At the DFT (LDA) level, RuHfPbSrO6 (Pmmm) (remark: doubtful: it includes the strain energy of another functional's geometry) shows an enthalpy of mixing ΔH_mix from the P4/mmm end members Sr2HfRuO6 and Pb2HfRuO6 of -2.468 meV atom⁻¹.